Simulation summary

At the HSE06 level, Ca4Cd2AsPSb2 (Cm) shows a strong-absorption onset (α = 10 μm⁻¹) of 2.154 eV, a reflectivity at 589 nm of 34.31 %, an index of refraction at 589 nm of 3.777, a 589 nm extinction coefficient of 0.421, an index of refraction at 193 nm of 1.179 and a 193 nm extinction coefficient of 1.883.
According to LDA, ZrNbV4Ir2 (Pm) (remark: doubtful: it includes the strain energy of another functional's geometry) has a ΔH_mix relative to ZrNb5Ir2 (P-4m2) and ZrV5Ir2 (P-4m2) of 15.22 meV/atom.
At the DD-r2SCANH level, a neutral missing I atom (next to 6 Sr) in CaINSr (P-6m2) (32-atom cell) (remark: doubtful) shows a cell spin magnetic moment of 0.500 μ_B and a maximum local spin moment of 0.011 μ_B.
According to OFR2, Ir substituting for Cu in chalcopyrite CuInS2 (I-42d) (1 in 8) (remark: doubtful: the moment doesn't fit the electron count, so bands are partly filled on this k-mesh) has a cell spin magnetic moment of 1.083 μ_B and a maximum local spin moment of 0.539 μ_B.
At the r2SCAN level, Cd incorporated on the Sc sublattice (site 1 of 4) in scandium hafnium titanium oxide Sc4HfTiO10 (Cm) (1 in 12) shows a calculated widest band gap in the vicinity of the Fermi level of 2.930 eV and a calculated E_gap (HOMO-LUMO) of 0.585 eV.
According to r2SCAN, a neutral missing Pt atom (next to 2 Ir and 10 Pt) in intermetallic IrPt7 (Fm-3m) (32-atom cell, Ir-rich) has a formation enthalpy of 0.82 eV.
At the r2SCAN+SOC level, the barium calcium antimonide BaCaSb (P4/nmm) shows an E_form of -1.01 eV/atom.
According to DD-r2SCANH, F incorporated on the N sublattice in BC4CuN4 (P-43m) (1 in 16) (remark: doubtful) has a calculated widest band gap in the vicinity of the Fermi level of 4.619 eV.
According to r2SCAN, Cl substituting for O (next to 2 Ag) in Ba2AgO3 (Immm) (1 in 15) has a substitution energy of 1.20 eV.
At the r2SCAN level, Pb incorporated on the Al sublattice in intermetallic Cr3Al (Pm-3n) (1 in 8) shows an electronic density of states near the Fermi level (within about 0.4 eV) of 0.678 states/eV per atom.
According to r2SCAN+rVV10, the (010) surface plane of GeMg2O6Si (P2_1/c) (10.1 Å film) has an IP of 6.64 eV.
According to HSE06, Pb incorporated on the Bi sublattice in intermetallic ZrPd6Bi (P4/mmm) (1 in 4) has a substitution energy of -0.42 eV.
At the AM05 level, CdPbSTe (R3m) (remark: doubtful: it includes the strain energy of another functional's geometry) shows an E_form of -0.39 eV/atom.
According to r2SCAN+SOC, a neutral Cu vacancy in Ta3Cu (Pm-3n) (32-atom cell) has an electronic density of states near the Fermi level (within about 0.4 eV) of 1.090 states/eV per atom.
At the HSE12+SOC level, the (100) surface of ScAlGe (C2/m) (16.4 Å film) (remark: doubtful: it includes the strain energy of another functional's geometry) shows a γ_surf of 1.02 J/m^2.
According to LDA, a neutral Te vacancy (site 3 of 3) in La2SbTe3 (P4/nmm) (24-atom cell) (remark: doubtful) has an electronic density of states near the Fermi level (within about 0.4 eV) of 0.289 states/eV per atom.
According to r2SCAN, the (100) surface plane of magnesium bismuth nitride Mg4Bi2N (I4/mmm) (4.3 Å film) (remark: doubtful) has an electron work function of 4.32 eV.
According to r2SCAN, AsCa4P7 (Cm) has an electronic density of states near the Fermi level (within about 0.4 eV) of 0.175 states/eV per atom.
At the HSE06 level, Ba2AlNbO6 (P4/mmm) shows a calculated widest band gap in the vicinity of the Fermi level of 1.610 eV and a calculated E_gap (HOMO-LUMO) of 1.610 eV.
According to r2SCAN, a nanosheet of CuGeO3 has an IP of 6.90 eV.
According to PET-OMat-S (machine-learned potential), intermetallic Pt3AuPd2Cu6 (I4mm) has a transverse elastic wave velocity in the polycrystal of 1.856 km s⁻¹ and a Debye temperature from elastic constants of 259.1 K.
At the MGGAC level, Br incorporated on the S sublattice (site 6 of 8) in molybdenum rhenium sulfide MoReS4 (Pm) (1 in 16) shows a calculated widest band gap in the vicinity of the Fermi level of 0.441 eV and a calculated E_gap (HOMO-LUMO) of 0.000 eV.
At the PBEsol level, Sr3CoC3N3 (P63/m) shows an atomic volume of 17.2 Å^3/atom.
According to r2SCAN0, CaGe2S8Sr3 (C2) (remark: doubtful: it includes the strain energy of another functional's geometry) has a ΔH_mix relative to Ca2GeS4 (Fddd) and Sr2GeS4 (Fddd) of 2.727 meV/atom.